hybrid DFT (HSE06) run on MgO (Fm-3m), Li on Mg's site next to a vacancy of O, charge 0, spin 1/2, about C4v symmetry finished: total spin population on the Li atoms = 0.08 electrons, total spin population on the Mg atoms = 0.69 electrons, total spin population on the O atoms = 0.23 electrons